First-principles data

Crystal; System; Theory; Remark; Result
Bi on W's site in amorphous W2C; mean over sites; r2SCAN; "not checked against measurements; a learned potential made the glass; some hops don't start from their lowest state; only 2 sites gave a value; sites were chosen for an easy hop of the host's atom"; vacancy exchange barrier with a neighboring W vacancy 0.40 eV
substitutional Ge on the W site in amorphous W39Si23N38; mean of the per-site values; RPBE on r2SCAN geometries; "not checked against measurements; a learned potential made the glass; other atoms move most in some hops; some hops don't start from their lowest state; some hops end in hardly any well; sites were chosen for an easy hop of the host's atom"; vacancy exchange barrier with a neighboring W vacancy 0.59 eV
substitutional Si on the W site in amorphous W64B20N16; mean of the per-site values; r2SCAN; "not checked against measurements; a learned potential made the glass; sites were chosen for an easy hop of the host's atom"; vacancy exchange barrier with a neighboring W vacancy 0.32 eV
V on W's site in amorphous Ta40W35Si25; mean over sites; PBEsol on r2SCAN geometries; "not checked against measurements; a learned potential made the glass; the electronic state varies in some hops; only 2 sites gave a value; sites were chosen for an easy hop of the host's atom"; "vacancy exchange barrier with a neighboring W vacancy 1.28 eV; vacancy-assisted diffusion activation energy measured from the W self-diffusion value (difference of migration barriers, less the binding to the vacancy) -0.26 eV"
substitutional Hf on the W site in amorphous W36Si14N50; mean of the per-site values; PBEsol on r2SCAN geometries; "not checked against measurements; a learned potential made the glass; sites were chosen for an easy hop of the host's atom"; vacancy exchange barrier with a neighboring W vacancy 1.34 eV